{"formula": "ordered MgSe0.25Te0.75", "sg": "R3m, #160", "case": "keeping the Mg4STe3 lattice", "xc": "DFT (r2SCAN)", "avg. NN distance rNN [Å]": 2.682, "mean distance between the selenium site and the 4 closest atoms [Å]": 2.621}
{"formula": "Ra2YBiO6", "sg": "C2/m, #12", "xc": "DFT (PBEsol)", "enthalpy of formation [eV per atom]": -2.46}
{"formula": "AlNiCu", "sg": "P4mm, #99", "xc": "hybrid DFT (HSE06)", "enthalpy of formation [eV per atom]": -0.22}
{"formula": "Zr2TaRu6Sn3", "sg": "Cmmm, #65", "xc": "DFT (r2SCAN)", "crystal density [g/cm³]": 11.04, "avg. NN distance rNN [Å]": 2.742, "cell parameter a [Å]": 4.606, "b-axis length [Å]": 13.92, "lattice constant c [Å]": 6.226, "average Sn-site bond length (first coordination sphere) [Å]": 2.933}
{"formula": "Li3VTe4", "sg": "P-43m, #215", "xc": "DFT (LDA)", "remark": "without LO-TO splitting", "ω_max(Γ) [1/cm]": 416}
{"formula": "ordered Cd0.25Zn0.75Te", "sg": "P-4m2, #115", "xc": "r²SCAN+D3(BJ)", "calculated band gap [eV]": 1.54}
{"formula": "NaMgAs", "sg": "F-43m, #216", "xc": "PET-OMat-S (machine-learned potential)", "enthalpy of formation [eV per atom]": -0.55}
{"formula": "Ni2Cl5F3", "sg": "Cm, #8", "xc": "DFT (PBEsol)", "remark": "not the ground state", "enthalpy of formation [eV per atom]": -0.69}
{"formula": "ZrS3", "sg": "P21/m, #11", "case": "under uniaxial strain of +1.5% in the [100] direction", "xc": "r²SCAN+D3(BJ)", "lowest optical phonon frequency at Γ (imaginary shown as negative) [1/cm]": 83.43}
{"formula": "Mg3Y2Hf", "sg": "P4/mmm, #123", "xc": "WC", "remark": "without LO-TO splitting", "ω_max(Γ) [1/cm]": 250}
{"formula": "K2CoF2Br2", "sg": "C2/m", "case": "+2% biaxial strain in the (001) plane", "xc": "hybrid DFT (HSE06)", "cell parameter a [Å]": 13.01, "b-axis length [Å]": 4.107, "lattice constant c [Å]": 7.404, "crystal density [g/cm³]": 3.332, "avg. NN distance rNN [Å]": 2.358, "minimum first-shell distance around F [Å]": 1.928}
{"formula": "CsC2O2", "sg": "C2/m, #12", "case": "under uniaxial strain of +1.2% in the [010] direction", "xc": "DFT (r2SCAN)", "lowest optical phonon frequency at Γ (imaginary shown as negative) [1/cm]": 54.30, "average high-frequency dielectric constant": 2.650, "orientationally averaged refractive index in the long-wavelength limit": 1.628}
{"formula": "Mg2RuCd", "sg": "Imm2, #44", "xc": "DFT (r2SCAN)", "crystal density [g/cm³]": 6.334, "avg. NN distance rNN [Å]": 2.783, "cell parameter a [Å]": 3.600, "b-axis length [Å]": 4.260, "lattice constant c [Å]": 8.961, "mean distance between the cadmium site and the 14 closest atoms [Å]": 3.017}
{"formula": "NiAs-type TiAs", "case": "under an applied pressure of 2 GPa", "xc": "DFT (r2SCAN)", "ΔV/V0 [%]": -1.560}
{"formula": "PNSe", "sg": "P32, #145", "xc": "DFT (LDA)", "B0 [GPa]": 48}
{"formula": "La4Sc4SeS", "sg": "C2/m", "xc": "SevenNet-l3i5 (machine-learned potential)", "B0 [GPa]": 44}
{"formula": "MgRhNi2C", "sg": "P4/mmm, #123", "xc": "DFT (PBEsol)", "lowest optical phonon frequency at Γ (imaginary shown as negative) [1/cm]": 129.9}
{"formula": "Au2SiSe3", "sg": "Cmc21, #36", "xc": "rVV10", "remark": "doubtful: it relaxed to a cell whose proportions differ from the given one's by over 8%", "enthalpy of formation [eV per atom]": -0.14}
{"formula": "NaSrP", "sg": "F-43m, #216", "xc": "TM", "me* [m₀]": 0.22}
{"formula": "LaRhAs", "sg": "I41md, #109", "case": "biaxial ε∥ = -0.75%, (001) plane", "xc": "DFT (r2SCAN)", "mean density of states in a window of roughly ±0.2 eV centred on EF [states/eV per atom]": 0.516, "energy difference ΔE with respect to the unstrained lattice [meV per atom]": 0.918, "average in-plane stress (tensile positive) [GPa]": -0.863}
{"formula": "In2Ga2NAs3", "sg": "P3m1, #156", "xc": "DFT (LDA)", "volume per atom [A^3/atom]": 21.9}
{"formula": "GeSb3", "sg": "R-3m, #166", "xc": "HISS", "remark": "without LO-TO splitting", "ω_max(Γ) [1/cm]": 183}
{"formula": "Ba2C2Te", "sg": "C2/m, #12", "xc": "hybrid DFT (HSE06)", "B0 [GPa]": 34}
{"formula": "Gd3Ag2Al", "sg": "P4/mmm", "xc": "DFT (PBEsol)", "volume per atom [A^3/atom]": 23.4}
{"formula": "Sc2InAl3N6", "sg": "P-3m1, #164", "xc": "DFT (r2SCAN)", "remark": "without LO-TO splitting", "ω_max(Γ) [1/cm]": 759}
{"formula": "rhombohedral ZnIn2S4", "xc": "DFT (LDA)", "remark": "without LO-TO splitting", "ω_max(Γ) [1/cm]": 365}
{"formula": "Pd3Pt", "sg": "I4/mmm, #139", "xc": "DFT (PBEsol)", "phonon contribution to the basal-plane electrical resistivity at room temperature [μΩ cm]": 10.57, "phonon-limited resistivity along the c axis at room temperature [μΩ cm]": 13.04, "electron-phonon coupling parameter": 0.395, "mean free path of electrons at room temperature [nm]": 5.551}
{"formula": "YZrBi", "sg": "I4/mmm, #139", "xc": "DFT (PBEsol)", "remark": "without LO-TO splitting", "ω_max(Γ) [1/cm]": 205}
{"formula": "TaMo3Ni2", "sg": "Fmm2", "xc": "DFT (PBEsol)", "θD from elastic constants [K]": 432.0}
{"formula": "PbCdSn2Se4", "sg": "C2/m, #12", "xc": "PET-OMat-S (machine-learned potential)", "lowest optical phonon frequency at Γ (imaginary shown as negative) [1/cm]": 24.63}
{"formula": "γ-Ge3N4", "case": "under uniaxial strain of +2% in the [001] direction", "xc": "DFT (PBEsol)", "lowest optical phonon frequency at Γ (imaginary shown as negative) [1/cm]": 142.3}
{"formula": "ordered ZnSe0.125Te0.875", "sg": "P3m1, #156", "case": "biaxial ε∥ = -1%, (10-10) plane", "xc": "DFT (LDA)", "calculated band gap [eV]": 0.73}